{"compound": "amorphous InGaZnO4 with a low mass density of 5.53 g cm⁻³", "system": "O atom (bonded to 1 In and 2 Ga at 1.84 to 2.09 Å), quenched sample no. 6, free of defects", "method": "r2SCAN", "remark": "such values missed their lab check; a learned potential made the glass", "¹⁷O NMR quadrupolar coupling parameter C_Q [MHz]": 5.63, "quadrupole asymmetry parameter η": 0.59}